Simulation summary

Calculations on Fe-on-Ga substitutional defect near the amorphous HfO2/amorphous InGaZnO4 heterointerface (a-InGaZnO4 side of interface 1, d = 2.9 Å) with HISS (remark: one site in one model; shallow levels aren't counted) yield an equilibrium charge state for EF = E_VBM of a-InGaZnO4 of 1 e and an equilibrium charge state at EF = EC in a-InGaZnO4 of 0.00 e.

Calculations on substitutional Ti on an Al site with added H near the amorphous Al2O3/amorphous InGaZnO4 interface (a-Al2O3 side of interface 1, d = 1.3 Å) with TASK (remark: one site in one model; shallow levels aren't counted; the passivant doesn't stay bonded at the defect; its depth differs with its charge) yield an equilibrium charge state for EF = E_VBM of a-InGaZnO4 of 2 e and an equilibrium charge state at EF = EC in a-InGaZnO4 of 1 e.